When a neutral Sb-on-Te antisite (6-fold site) in a sheet of Bi2Sb2Se3Te3 (20-atom cell) is calculated with TASK, the ionization energy is 5.24 eV.
When La substituting for Sr in Ba2SrGe6 (Immm) (1 in 4) is calculated with PBEsol, the density of states within about 0.4 eV of the Fermi level is 0.296 states/eV per atom.
When Mg8La(110) surface (I4/mmm) (20.3 Å thick film) is calculated with r2SCAN+SOC, the density of states within about 0.2 eV of the Fermi level is 0.516 states/eV per atom.
When L12 TiPt3 is calculated with SCAN (remark: doubtful: the average over energy may be far from the value at the Fermi level itself, and can even change the other way), the density of states within about 0.4 eV of the Fermi level is 0.616 states/eV per atom.
When the neutral point defect U_i in U3Ru2NiAl3 (P31m) (27-atom cell, chemical potentials of the pure elements) is calculated with PBEsol, the defect formation energy is 3.89 eV.
When SrCaZnP2(100) surface (Cmc2_1) (8.2 Å thick film) is calculated with PBEsol, the calculated band gap is 0.80 eV.
We ran r2SCAN+D3(BJ)-ATM on Sr2YAsO6 (R-3) and found that its calculated widest gap near the Fermi level is 4.628 eV and its calculated gap between filled and empty levels is 4.628 eV.
When SrMgAu2Ge2 (P-3m1) is calculated with TM, the density of states within about 0.2 eV of the Fermi level is 0.366 states/eV per atom.